First-principles data

According to r2SCAN+rVV10, HfO2, tetragonal, S.G. P42/nmc, 18.8% of cation sites occupied by Sn (stress-free, one quasi-random Hf26Sn6O64 cell) (remark: the tetragonal cell is distorted, and is tetragonal only on average) has a mean net Bader charge of Sn of 2.59 e, a mean net Bader charge of Hf of 2.74 e and a mean net Bader charge of O of -1.35 e.
At the r2SCAN+rVV10 level, non-polar orthorhombic (Pbcn) Hf0.5Zr0.5O2 with Sn on 6.25% of the cation sites and uncompensated vacancies on 1.56% of the O sites (stress-free, one quasi-random Hf15Zr15Sn2O63 cell) shows a mean net Bader charge of Sn of 2.04 e, a mean net Bader charge of Hf of 2.73 e, a mean net Bader charge of Zr of 2.70 e and a mean net Bader charge of O of -1.36 e.
At the r2SCAN+rVV10 level, Sn-doped antipolar orthorhombic Pbca ZrO2 with 6.25% of the cation sites occupied by Sn (stress-free, one quasi-random Zr30Sn2O64 cell) shows a mean net Bader charge of Sn of 2.60 e, a mean net Bader charge of Zr of 2.69 e and a mean net Bader charge of O of -1.34 e.
According to r2SCAN+rVV10, Sn-doped polar orthorhombic ZrO2 (Pca2₁) with Sn on 18.8% of cation sites (stress-free, one quasi-random Zr26Sn6O64 cell) has a mean net Bader charge of Sn of 2.59 e, a mean net Bader charge of Zr of 2.69 e and a mean net Bader charge of O of -1.34 e.
At the r2SCAN+rVV10 level, tetragonal (P42/nmc) Hf0.5Zr0.5O2 with Sn on 6.25% of the cation sites (clamped to the polar phase's (001) plane at 0% biaxial strain, in its own lowest orientation, one quasi-random Hf15Zr15Sn2O64 cell) shows a mean net Bader charge of Sn of 2.59 e, a mean net Bader charge of Hf of 2.73 e, a mean net Bader charge of Zr of 2.70 e and a mean net Bader charge of O of -1.35 e.
According to r2SCAN+rVV10, polar orthorhombic (Pca21) Hf0.5Zr0.5O2 with Sn on 6.25% of the cation sites and uncompensated vacancies on 3.12% of the O sites (stress-free, one quasi-random Hf15Zr15Sn2O62 cell) has a mean net Bader charge of Sn of 1.45 e, a mean net Bader charge of Hf of 2.72 e, a mean net Bader charge of Zr of 2.68 e and a mean net Bader charge of O of -1.35 e.
At the r2SCAN+rVV10 level, monoclinic (P21/c) HfO2 with Sn on 6.25% of the cation sites and uncompensated vacancies on 3.12% of the O sites (stress-free, one quasi-random Hf30Sn2O62 cell) shows a mean net Bader charge of Sn of 1.45 e, a mean net Bader charge of Hf of 2.71 e and a mean net Bader charge of O of -1.36 e.
According to r2SCAN+rVV10, Sn-doped polar orthorhombic HfO2 (Pca2₁) with Sn on 6.25% of cation sites (stress-free, one quasi-random Hf30Sn2O64 cell) has a mean net Bader charge of Sn of 2.60 e, a mean net Bader charge of Hf of 2.73 e and a mean net Bader charge of O of -1.36 e.
At the r2SCAN+rVV10 level, monoclinic P21/c HfO2 doped with 6.25% Sn on the cation sites (clamped to the polar phase's (001) plane at -2% biaxial strain, in its own lowest orientation, one quasi-random Hf30Sn2O64 cell) shows a mean net Bader charge of Sn of 2.62 e, a mean net Bader charge of Hf of 2.72 e and a mean net Bader charge of O of -1.35 e.
According to r2SCAN+rVV10, ZrO2, antipolar o-phase (Pbca), Sn on 3.12% of cation sites, 3.12% of O sites vacant and uncompensated (stress-free, one quasi-random Zr31SnO62 cell) has a mean net Bader charge of Sn of 0.52 e, a mean net Bader charge of Zr of 2.67 e and a mean net Bader charge of O of -1.34 e.
At the r2SCAN+rVV10 level, Sn-doped polar orthorhombic Hf0.5Zr0.5O2 (Pca2₁) with Sn on 12.5% of cation sites (stress-free, one quasi-random Hf14Zr14Sn4O64 cell) shows a mean net Bader charge of Sn of 2.60 e, a mean net Bader charge of Hf of 2.73 e, a mean net Bader charge of Zr of 2.69 e and a mean net Bader charge of O of -1.35 e.
At the r2SCAN+rVV10 level, monoclinic P21/c ZrO2 doped with 12.5% Sn on the cation sites (stress-free, one quasi-random Zr28Sn4O64 cell) shows a mean net Bader charge of Sn of 2.60 e, a mean net Bader charge of Zr of 2.69 e and a mean net Bader charge of O of -1.34 e.
According to r2SCAN+rVV10, antipolar orthorhombic (Pbca) ZrO2 with Sn on 25% of the cation sites (stress-free, one quasi-random Zr24Sn8O64 cell) has a mean net Bader charge of Sn of 2.60 e, a mean net Bader charge of Zr of 2.69 e and a mean net Bader charge of O of -1.33 e.
At the r2SCAN+rVV10 level, ZrO2, tetragonal, S.G. P42/nmc, 37.5% of cation sites occupied by Sn (stress-free, one quasi-random Zr20Sn12O64 cell) shows a mean net Bader charge of Sn of 2.59 e, a mean net Bader charge of Zr of 2.70 e and a mean net Bader charge of O of -1.33 e.
At the r2SCAN+rVV10 level, Sn-doped antipolar orthorhombic Pbca Hf0.5Zr0.5O2 with 6.25% of the cation sites occupied by Sn (stress-free, one quasi-random Hf15Zr15Sn2O64 cell) shows a mean net Bader charge of Sn of 2.60 e, a mean net Bader charge of Hf of 2.73 e, a mean net Bader charge of Zr of 2.69 e and a mean net Bader charge of O of -1.35 e.